Simulation summary

Task: estimate the CHGNet 0.3.0 (machine-learned potential) result for tetragonal titanium dioxide [P4_2/nmc, no. 137] (at 7.5 GPa).
Answer: enthalpy relative to the P21/c structure 60.40 meV/atom